Computed values

Compound, Case, Theory, Remark, Binding energy E_b of the hafnium 4f7/2 level with respect to the vacuum level of the surface without adsorbates (calibrated to one measured line) [eV]
monoclinic HfO2(001) hydroxylated to 7.6 bridged OH groups/nm², "surface Hf atom (bonded to 6 O, and to O of the adsorbate; 1.0 Å below the adsorbate-free surface's top heavy atom) beside reacted acetylacetone (enol) (split into C5H7O2 (on Hf) and H (on O)), adsorbed at an areal density of 0.95/nm²", PBEsol ΔSCF on r²SCAN+rVV10 geometries, "its lab check passed, but had no case like this; its calibration, in a metal, may not carry over; other products may be lower; less sure for a transition metal in a compound", 21.29